Simulation summary

We ran GGA-PBE on the (110) L21 MnCo2Si surface (7.9 Å film) and found that its net magnetic moment μ is 1.12 Bohr magnetons per atom.
When calcite-type FeCO3 is calculated with HSE, the net magnetic moment μ is 0.80 Bohr magnetons per atom.
We ran GGA-PBE on BaSrZrRuO6 (Cm) and found that its net magnetic moment μ is 0.20 Bohr magnetons per atom.
We ran GGA-PBEsol on a (100) film of VO2 (about 11 Å thick) and found that its net magnetic moment μ is 0.33 Bohr magnetons per atom.
When the (11-20) CdNiO2 surface (P3m1) (4.9 Å film) is calculated with GGA-PBE, the net magnetic moment μ is 0.50 Bohr magnetons per atom.
When the (010) HfTiVN3 surface (Imm2) (4.4 Å film) is calculated with optB88-vdW (remark: doubtful), the net magnetic moment μ is 0.13 Bohr magnetons per atom.
We ran GGA-PBEsol on a (001) film of CoAl (about 12 Å thick (on the ordered crystal's own axes), with Si for the outermost Al) and found that its net magnetic moment μ is 0.12 Bohr magnetons per atom.
Experimentally, Co (P63/mmc) has a saturation moment per atom of 1.71 μB (hexagonal, low temperature). We ran GGA-PBEsol on α-Co and found that its net magnetic moment μ is 1.60 Bohr magnetons per atom.
When a sheet of CrTaTe4 (Pmn21) (2 layers) is calculated with LDA, the net magnetic moment μ is 0.45 Bohr magnetons per atom.
When the (100) perovskite CaMnO3 surface (Pnma) (7.9 Å film) is calculated with GGA-PBEsol (remark: not the ground state), the net magnetic moment μ is 0.60 Bohr magnetons per atom.
When Sr2ZrRuO6 (I4/m) is calculated with revPBE, the net magnetic moment μ is 0.20 Bohr magnetons per atom.
We ran WC on ZrMn2 Laves phase and found that its net magnetic moment μ is 0.37 Bohr magnetons per atom.
When the (100) Co3Pd surface (Imm2) (7.7 Å film) is calculated with GGA-PBE, the net magnetic moment μ is 1.46 Bohr magnetons per atom.
When the (100) LaFeGe3 surface (I4mm) (6.5 Å film) is calculated with GGA-PBEsol, the net magnetic moment μ is 0.31 Bohr magnetons per atom.
We ran vdW-DF2 on ZrVS2Se2 (Pm) and found that its net magnetic moment μ is 0.18 Bohr magnetons per atom.
Measurements on LaFeO3 (orthorhombic perovskite, Pnma) find a saturation moment per atom of 0.0088 μB (single crystal, in a saturating field, weak ferromagnetic moment of canted antiferromagnet, bulk). We ran r²SCAN on LaFeO3 (R-3c) and found that its net magnetic moment μ is 0.80 Bohr magnetons per atom.
When the (100) CoFe surface (Cmmm) (9.7 Å film) is calculated with GGA-PBEsol (remark: doubtful), the net magnetic moment μ is 2.27 Bohr magnetons per atom.
We ran GGA-PBE on TiTa2VO8 (P2/m) and found that its net magnetic moment μ is 0.23 Bohr magnetons per atom.
We ran GGA-PBE on a (010) film of TiMo (about 12 Å thick ({110} on the underlying cubic axes), with Ni for the outermost Ti) and found that its net magnetic moment μ is 0.10 Bohr magnetons per atom.
When a (001) film of MgFe2O3 (about 13 Å thick, with Co for the outermost Fe) is calculated with GGA-PBEsol, the net magnetic moment μ is 1.13 Bohr magnetons per atom.
We ran r²SCAN on the (110) FePtNi2 surface (Pmmm) (4.2 Å film) and found that its net magnetic moment μ is 1.31 Bohr magnetons per atom.
When the (11-20) NiCu surface (P-6m2) (7.4 Å film) is calculated with GGA-PBEsol, the net magnetic moment μ is 0.19 Bohr magnetons per atom.
We ran GGA-PBEsol on the (10-10) PtVSi surface (P63/mmc) (3.6 Å film) and found that its net magnetic moment μ is 0.00 Bohr magnetons per atom.
When the (111) L12 Fe3Pt surface (4.2 Å film) is calculated with GGA-PBEsol, the net magnetic moment μ is 2.22 Bohr magnetons per atom.